Q: What does TASK on r2SCAN+rVV10 geometries give for a shorted capacitor of polar (Pca21) Hf0.5Zr0.5O2 (001) between W(110) electrodes (8 cation planes thick, ordered alloy, bcc W strained to fit the film, abrupt single-domain model, polarization counted from cubic fluorite, with Ti in place of all the outermost cations at its top interface, polarized away from the top interface) (remark: not checked against measurements)?
A: The E_z in the film (+z along the out-of-plane polarization) is 1.4 MV/cm.